Computed values

Formula  Space group  Case  Functional  Remark  Result
Ba4Ti3O10  Cmce  uniaxial strain ε = +2.4% along [010]  PBE  -  calculated band gap 1.92 eV
HfZr2O6  P-3m1  -  PBE  -  volume 11.1 Å³ per atom
TiMoN2  C2/m  +1.6% equibiaxial strain in (100)  PBE  -  density of states within about 0.4 eV of the Fermi level 0.355 states/eV per atom
Hg2Zn3O5  R3m  -  PBE+D3(BJ)  doubtful: it includes the strain energy of another functional's geometry  formation energy -0.88 eV per atom
Fe2Cu2InAl  P-6m2  -  PET-OMat-S (machine-learned potential)  -  formation energy 0.08 eV per atom
HfZrN  Cmmm  uniaxial strain ε = +2% along [010]  PET-OMat-S (machine-learned potential)  -  lowest optical phonon at the zone centre (negative if imaginary) 76.47 cm⁻¹
InGaSb2  P3m1  -2% biaxial strain in the (0001) plane  LDA  -  lowest optical phonon at the zone centre (negative if imaginary) 30.36 cm⁻¹
BaFCl  P4/nmm  using the SrFCl cell parameters  r²SCAN  without LO-TO splitting  highest zone-center phonon 344 cm⁻¹
Sc2CuGa8  P4/mmm  on the lattice of Lu2CuGa8  r²SCAN  -  density of states within about 0.4 eV of the Fermi level 0.368 states/eV per atom
VPbS2  P63/mmc  -2% biaxial strain in the (11-20) plane  PBEsol  -  volume 18.9 Å³ per atom
V2Te3  R-3  +2% biaxial strain in the (0001) plane  HSE06  -  calculated band gap 0.00 eV
HfNb2N3  P-3m1  at 5 GPa  PBEsol  -  volume 10.6 Å³ per atom